Calculated properties

[PBEsol on HSE06 geometries] orthorhombic HfO2 (Pca2_1, No. 29), aluminum–fluorine defect pair (Al_Hf–F_O), charge +1, spin 1/2, on the O site with 3 Hf at a mean 2.10 Å, about C1 symmetry, nucleus: O with 1 Al at 1.89 Å and 2 Hf at 2.30 to 2.55 Å, with the most spin (remark: a lower, rearranged state exists; the electron may be partly the host's own): isotropic ¹⁷O hyperfine coupling a = -31.3 MHz, axial ¹⁷O hyperfine coupling b (A∥ = a + 2b) = -83.8 MHz, quadrupole coupling eQVzz/h of ¹⁷O = -7.88 MHz, net spin on the atom (in its Voronoi cell) = 0.550 electrons
[PBEsol on HSE06 geometries] alpha-Al2O3 (R-3c), C on O's site next to Zn on Al's site, charge +2, spin 1/2, about C1 symmetry, nucleus: O with 4 Al at 1.83 to 1.98 Å, 2.53 Å from the atom with the most spin: isotropic ¹⁷O hyperfine coupling a = -11.7 MHz, axial ¹⁷O hyperfine coupling b (A∥ = a + 2b) = -7.00 MHz, quadrupole coupling eQVzz/h of ¹⁷O = 2.55 MHz, net spin on the atom (in its Voronoi cell) = 0.042 electrons
[PBEsol on HSE06 geometries] monoclinic O2Zr, fluorine–hafnium defect pair (F_O–Hf_Zr), charge 0, spin 1/2, on the O site with 3 Zr at a mean 2.09 Å, about C1 symmetry, nucleus: O with 4 Zr at 2.16 to 2.26 Å, 4.0 Å from the atom with the most spin: isotropic ¹⁷O hyperfine coupling a = 0.29 MHz, axial ¹⁷O hyperfine coupling b (A∥ = a + 2b) = -2.45 MHz, quadrupole coupling eQVzz/h of ¹⁷O = -0.54 MHz, net spin on the atom (in its Voronoi cell) = 0.027 electrons
[HSE06] HfZrO4 (Pc), Ga on Hf's site next to a vacancy of O, polar orthorhombic phase, Hf and Zr in alternate (001) planes, charge +2, spin 1/2, on the O site with 2 Hf and 1 Zr at a mean 2.11 Å, about C1 symmetry, nucleus: O with 1 Ga at 1.93 Å and 2 Zr at 2.12 to 2.25 Å, 2.64 Å from the atom with the most spin: isotropic ¹⁷O hyperfine coupling a = -7.46 MHz, axial ¹⁷O hyperfine coupling b (A∥ = a + 2b) = -7.08 MHz, quadrupole coupling eQVzz/h of ¹⁷O = -2.85 MHz, field-gradient asymmetry η = 0.30, net spin on the atom (in its Voronoi cell) = 0.038 electrons, net s spin on the atom (in its PAW sphere) = 0.001 electrons
[HSE06] beta-Ga2O3, zirconium–oxygen defect pair (Zr_Ga–O_i), charge 0, spin 1/2, on the Ga site with 6 O at a mean 2.00 Å, about C1 symmetry, nucleus: O with 2 Ga at 1.86 to 1.92 Å, 1 O at 2.05 Å and 1 Zr at 2.06 Å, 2.05 Å from the atom with the most spin (remark: this charge is never the stable one): isotropic ¹⁷O hyperfine coupling a = -51.4 MHz, axial ¹⁷O hyperfine coupling b (A∥ = a + 2b) = -46.3 MHz, quadrupole coupling eQVzz/h of ¹⁷O = -2.48 MHz, field-gradient asymmetry η = 0.39, net spin on the atom (in its Voronoi cell) = 0.256 electrons, net s spin on the atom (in its PAW sphere) = 0.008 electrons